{"compound": "gas-phase reaction InH2Et → InH3 + C2H4", "method": "ωB97M(2)//PBE0-D3(BJ)", "remark": "not checked against measurements", "298 K reaction enthalpy [kJ mol⁻¹]": 100.8}
{"compound": "the gas-phase silylation Pt(CH3)2(CO)2 + SiH4 → Pt(SiH3)(CH3)(CO)2 + CH4", "method": "PW6B95-D3(BJ)//ωB97X-D3(BJ)", "remark": "not checked against measurements", "ΔHr(T = 298 K) [kJ mol⁻¹]": -92.8}
{"compound": "the gas-phase ligand exchange Ti(N(CH3)2)2Cl2 + AlH3 → TiH(N(CH3)2)Cl2 + AlH2(N(CH3)2)", "method": "ωB97M-V//ωB97X-D3(BJ)", "remark": "not checked against measurements", "ΔHr(T = 298 K) [kJ mol⁻¹]": 22.0, "reaction free energy ΔG at 100 °C and 1 bar [kJ mol⁻¹]": 12.9, "reaction free energy ΔG at 200 °C and 1 bar [kJ mol⁻¹]": 9.8, "reaction free energy ΔG at 300 °C and 1 bar [kJ mol⁻¹]": 6.5, "reaction free energy ΔG at 400 °C and 1 bar [kJ mol⁻¹]": 3.2}
{"compound": "gas-phase reaction Al(CH3)2Cp → Al(CH3)Cp + CH3", "method": "r²SCAN+rVV10//PBE0-D3(BJ)", "remark": "not checked against measurements", "ΔHr(T = 298 K) [kJ mol⁻¹]": 297.1}
{"compound": "exchange reaction TiF4(g) + Al(CH3)3(g) → Ti(CH3)F3(g) + Al(CH3)2F(g)", "method": "r²SCAN-D4//ωB97X-D3(BJ)", "remark": "not checked against measurements", "ΔHr(T = 298 K) [kJ mol⁻¹]": -6.5}
{"compound": "gas-phase reaction SiH2(CH3)2 → C2H6 + SiH2", "method": "r²SCAN-D4//PBE0-D3(BJ)", "remark": "not checked against measurements", "ΔHr(T = 298 K) [kJ mol⁻¹]": 293.7}
{"compound": "exchange reaction NbI5(g) + AlH3(g) → NbHI4(g) + AlH2I(g)", "method": "r²SCAN-D4//ωB97X-D3(BJ)", "remark": "not checked against measurements", "ΔHr(T = 298 K) [kJ mol⁻¹]": -69.3}
{"compound": "gas-phase reaction Al(C2H5)2(hfac) → AlH(C2H5)(hfac) + C2H4", "system": "hfac: hexafluoroacetylacetonate", "method": "CCSD(T)//PBE0-D3(BJ)", "remark": "not checked against measurements", "ΔHr(T = 298 K) [kJ mol⁻¹]": 120.1}
{"compound": "exchange reaction Ir(CH2CHCH2)(CO)3(g) + SiH2Cl2(g) → IrCl(CO)3(g) + SiH2ClCH2CHCH2(g)", "method": "CCSD(T)//ωB97X-D3(BJ)", "remark": "not checked against measurements", "ΔHr(T = 298 K) [kJ mol⁻¹]": 35.6}
{"compound": "gas-phase silylation Pt(CH3)2(cod) + SiH4 → Pt(SiH3)(CH3)(cod) + CH4", "system": "cod: 1,5-cyclooctadiene", "method": "r²SCAN-D4//ωB97X-D3(BJ)", "remark": "not checked against measurements", "ΔHr(T = 298 K) [kJ mol⁻¹]": -93.9}
{"compound": "gas-phase reaction Al(CH3CH(CH2)CH3)2(Me-amd) → Al(CH3CH(CH2)CH3)(Me-amd)(CH3) + CH3CHCH2", "system": "Me-amd: N,N'-dimethylacetamidinate", "method": "r²SCAN-D4//PBE0-D3(BJ)", "remark": "the same calculation in ωB97M-V missed its lab check", "ΔHr(T = 298 K) [kJ mol⁻¹]": 79.1}
{"compound": "exchange reaction HfCl4(g) + Al(C2H5)3(g) → Hf(C2H5)Cl3(g) + Al(C2H5)2Cl(g)", "method": "PW6B95-D3(BJ)//ωB97X-D3(BJ)", "remark": "not checked against measurements", "ΔHr(T = 298 K) [kJ mol⁻¹]": 7.3}
{"compound": "gas-phase reaction ZnMe(NiPr2) → ZnHMe + iPrN=CMe2", "method": "CCSD(T)//PBE0-D3(BJ)", "remark": "not checked against measurements", "298 K reaction enthalpy [kJ mol⁻¹]": 107.1}
{"compound": "gas-phase reaction Te(iPr)2 + H2O → Te(iPr)(OH) + C3H8", "method": "r²SCAN-D4//PBE0-D3(BJ)", "remark": "not checked against measurements", "298 K reaction enthalpy [kJ mol⁻¹]": 19.8}
{"compound": "gas-phase reaction InCl2(NHMe) → InHCl2 + HN=CH2", "method": "CCSD(T)//PBE0-D3(BJ)", "remark": "not checked against measurements", "298 K reaction enthalpy [kJ mol⁻¹]": 105.2}
{"compound": "gas-phase reaction SnEtCl3 → SnHCl3 + C2H4", "method": "ωB97M-V//PBE0-D3(BJ)", "remark": "not checked against measurements", "298 K reaction enthalpy [kJ mol⁻¹]": 132.1, "free energy change ΔG for the reaction at 298 K, 1 bar [kJ mol⁻¹]": 90, "free energy change ΔG for the reaction at 500 K, 1 bar [kJ mol⁻¹]": 59, "free energy change ΔG for the reaction at 700 K, 1 bar [kJ mol⁻¹]": 28}
{"compound": "gas-phase insertion Pt(MeCp)(CH3)3 + SiCl2 → Pt(SiCl2CH3)(MeCp)(CH3)2", "method": "r²SCAN-D4//ωB97X-D3(BJ)", "remark": "the same calculation in ωB97M-V missed its lab check on transition metals' reaction enthalpies", "ΔHr(T = 298 K) [kJ mol⁻¹]": -306.0}
{"compound": "gas-phase reaction Al(N(CH3)2)(CH3)2 → Al(N(CH3)2)(CH3) + CH3", "method": "optB88-vdW//PBE0-D3(BJ)", "remark": "not checked against measurements", "ΔHr(T = 298 K) [kJ mol⁻¹]": 329.1}
{"compound": "vapor-phase conversion of MoI4 into MoH(NH2)I4 via NH3 oxidative addition", "method": "ωB97M-V//ωB97X-D3(BJ)", "remark": "this method missed its lab check on transition metals' reaction enthalpies", "ΔHr(T = 298 K) [kJ mol⁻¹]": 110.0, "reaction free energy ΔG at 100 °C and 1 bar [kJ mol⁻¹]": 166.2, "reaction free energy ΔG at 200 °C and 1 bar [kJ mol⁻¹]": 180.8, "reaction free energy ΔG at 300 °C and 1 bar [kJ mol⁻¹]": 195.2, "reaction free energy ΔG at 400 °C and 1 bar [kJ mol⁻¹]": 209.3}
{"compound": "gas-phase conversion of SiHCl3 to SiCl3NHNH2 via protonolysis by N2H4 with release of H2", "method": "PBE0-D3(BJ)//ωB97X-D3(BJ)", "ΔHr(T = 298 K) [kJ mol⁻¹]": -61.6}
{"compound": "gas-phase reaction SiI3N(C(CH3)(NCH(CH3)2))(CH(CH3)2) → CH3CH(CH3)NC(CH3)NC(CH3)CH3 + SiHI3", "method": "CCSD(T)//PBE0-D3(BJ)", "remark": "not checked against measurements", "ΔHr(T = 298 K) [kJ mol⁻¹]": 171.7}
{"compound": "the gas-phase reaction BH3 → BH + H2", "method": "r²SCAN-D4//PBE0-D3(BJ)", "remark": "not checked against measurements; the program warned about an electronic state", "298 K reaction enthalpy [kJ mol⁻¹]": 368.8}
{"compound": "the gas-phase insertion TiCpCl3 + SiH2 → Ti(SiH2Cl)CpCl2", "method": "CCSD(T)//ωB97X-D3(BJ)", "remark": "the same calculation in ωB97M-V missed its lab check on transition metals' reaction enthalpies", "ΔHr(T = 298 K) [kJ mol⁻¹]": -184.8}
{"compound": "the gas-phase reaction Te(OiPr)2 + NH3 → Te(NH2)(OiPr) + iPrOH", "method": "r²SCAN-D4//PBE0-D3(BJ)", "remark": "not checked against measurements", "298 K reaction enthalpy [kJ mol⁻¹]": 14.0}
{"compound": "gas-phase reaction Al(N(CH3)2)2(iPr-amd) → AlH(N(CH3)2)(iPr-amd) + CH3NCH2", "system": "iPr-amd: N,N'-diisopropylacetamidinate", "method": "CCSD(T)//PBE0-D3(BJ)", "remark": "not checked against measurements", "ΔHr(T = 298 K) [kJ mol⁻¹]": 163.4}
{"compound": "gas-phase reaction CH2CHCHCCCH2 → CH2CHCCCCH2 + H", "method": "r²SCAN+rVV10//PBE0-D3(BJ)", "ΔHr(T = 298 K) [kJ mol⁻¹]": 344.2}
{"compound": "the gas-phase abstraction Co(tmeda)Cl2 + CH3 → Co(tmeda)Cl + CH3Cl", "system": "tmeda: tetramethylethylenediamine", "method": "ωB97M-V//ωB97X-D3(BJ)", "remark": "this method missed its lab check on transition metals' reaction enthalpies", "ΔHr(T = 298 K) [kJ mol⁻¹]": 54.8, "reaction free energy ΔG at 100 °C and 1 bar [kJ mol⁻¹]": 48.4, "reaction free energy ΔG at 200 °C and 1 bar [kJ mol⁻¹]": 47.4, "reaction free energy ΔG at 300 °C and 1 bar [kJ mol⁻¹]": 46.7, "reaction free energy ΔG at 400 °C and 1 bar [kJ mol⁻¹]": 46.2}
{"compound": "gas-phase reaction BiH2Et → BiH + C2H6", "method": "PBE0-D3(BJ)", "remark": "not checked against measurements; spin-orbit coupling is treated only roughly", "298 K reaction enthalpy [kJ mol⁻¹]": -20.2, "entropy of reaction, ΔS_rxn (T = 298 K, P = 1 bar) [J/(mol K)]": 118}
{"compound": "gas-phase reaction SiH3(CH2tBu) → SiH2 + neopentane", "method": "r²SCAN-D4//PBE0-D3(BJ)", "298 K reaction enthalpy [kJ mol⁻¹]": 233.8}
{"compound": "the gas-phase reaction IrI3 + NH3 → IrI2(NH2) + HI", "method": "PBE0-D3(BJ)", "remark": "not checked against measurements; a ground state's spin is unsure", "298 K reaction enthalpy [kJ mol⁻¹]": 52.4, "entropy of reaction, ΔS_rxn (T = 298 K, P = 1 bar) [J/(mol K)]": -15}
{"compound": "the gas-phase ligand exchange SnCl2 + Zn(C2H5)2 → Sn(C2H5)Cl + Zn(C2H5)Cl", "method": "r²SCAN-D4//ωB97X-D3(BJ)", "remark": "not checked against measurements", "ΔHr(T = 298 K) [kJ mol⁻¹]": -3.4}
{"compound": "the gas-phase reaction Al(N(CH3)2)2(MeCp) → AlH(N(CH3)2)2 + cyclo[C(CH2)CHCHCHCH]", "method": "r²SCAN-D4//PBE0-D3(BJ)", "remark": "not checked against measurements", "ΔHr(T = 298 K) [kJ mol⁻¹]": 176.4}